Simulation summary

crystal, symmetry, functional, result
CdSSe4Zn4, "Imm2, orthorhombic", "at 0 K, r2SCAN", largest clamped electro-optic coefficient 3.07 pm/V; maximum clamped EO figure of merit n³r/ε_r (ε_r in the field direction) 5.04 pm/V; clamped Pockels figure of merit n³r maximised over direction 47.8 pm/V
defect chalcopyrite mercury gallium sulfide, "I-4, tetragonal", "at 0 K, r2SCAN", largest clamped electro-optic coefficient 5.85 pm/V; maximum clamped EO figure of merit n³r/ε_r (ε_r in the field direction) 7.78 pm/V; clamped Pockels figure of merit n³r maximised over direction 87.2 pm/V
silver tetracyanoborate, "P-43m, cubic", "at 0 K, r2SCAN", largest clamped electro-optic coefficient 0.41 pm/V; maximum clamped EO figure of merit n³r/ε_r (ε_r in the field direction) 0.50 pm/V; clamped Pockels figure of merit n³r maximised over direction 1.57 pm/V
silver aluminium telluride, "I-42d, tetragonal", "at 0 K, r2SCAN+rVV10", largest clamped electro-optic coefficient 4.31 pm/V; max. n³r^S 90.2 pm/V; clamped (n³r/ε)_max with ε along the field 9.58 pm/V
chalcopyrite lithium gallium ditelluride, -, "at 0 K, r2SCAN+rVV10", largest clamped electro-optic coefficient 5.19 pm/V; max. n³r^S 89.0 pm/V; clamped (n³r/ε)_max with ε along the field 9.95 pm/V
LiRa3Ti5Ta3O21, Cmc21, "at 0 K, r2SCAN", largest clamped electro-optic coefficient 2.82 pm/V; maximum clamped EO figure of merit n³r/ε_r (ε_r in the field direction) 0.48 pm/V; clamped Pockels figure of merit n³r maximised over direction 32.8 pm/V
AsO2Tl, "Cc, monoclinic", "at 0 K, r2SCAN+rVV10", largest clamped electro-optic coefficient 8.62 pm/V; max. n³r^S 83.0 pm/V; clamped (n³r/ε)_max with ε along the field 7.22 pm/V
Cd2MgSe3, "Imm2, orthorhombic", "at 0 K, r2SCAN", largest clamped electro-optic coefficient 3.66 pm/V; maximum clamped EO figure of merit n³r/ε_r (ε_r in the field direction) 5.53 pm/V; clamped Pockels figure of merit n³r maximised over direction 48.0 pm/V
trisodium vanadate, "Pmn21, orthorhombic", "at 0 K, r2SCAN+rVV10", largest clamped electro-optic coefficient 0.16 pm/V; clamped Pockels figure of merit n³r maximised over direction 0.6 pm/V; maximum clamped EO figure of merit n³r/ε_r (ε_r in the field direction) 0.14 pm/V
C8F4N2, "P212121, orthorhombic", "at 0 K, r2SCAN+rVV10", largest clamped electro-optic coefficient 0.23 pm/V; max. n³r^S 1.0 pm/V; clamped (n³r/ε)_max with ε along the field 0.33 pm/V
ordered Mg0.2Zn0.8Te, "P3m1, trigonal", "at 0 K, r2SCAN", largest clamped electro-optic coefficient 3.70 pm/V; maximum clamped EO figure of merit n³r/ε_r (ε_r in the field direction) 7.07 pm/V; clamped Pockels figure of merit n³r maximised over direction 69.0 pm/V
AgTe2Y, "P-421m, tetragonal", "at 0 K, r2SCAN+rVV10", largest clamped electro-optic coefficient 0.90 pm/V; max. n³r^S 26.7 pm/V; clamped (n³r/ε)_max with ε along the field 1.51 pm/V
N2OS3, "Cc, monoclinic", "at 0 K, r2SCAN+rVV10", largest clamped electro-optic coefficient 9.36 pm/V; max. n³r^S 48.3 pm/V; clamped (n³r/ε)_max with ε along the field 13.25 pm/V
Mg2Ti3O8, P31c, "at 0 K, r2SCAN+rVV10", largest clamped electro-optic coefficient 9.71 pm/V; max. n³r^S 92.9 pm/V; clamped (n³r/ε)_max with ε along the field 2.77 pm/V
Ge2La3O14SbZn3, "P3, trigonal", "at 0 K, r2SCAN", largest clamped electro-optic coefficient 3.88 pm/V; maximum clamped EO figure of merit n³r/ε_r (ε_r in the field direction) 1.88 pm/V; clamped Pockels figure of merit n³r maximised over direction 28.09 pm/V
Al2Te6Zn3, "R3, rhombohedral", "at 0 K, r2SCAN", largest clamped electro-optic coefficient 3.85 pm/V; maximum clamped EO figure of merit n³r/ε_r (ε_r in the field direction) 7.53 pm/V; clamped Pockels figure of merit n³r maximised over direction 77.9 pm/V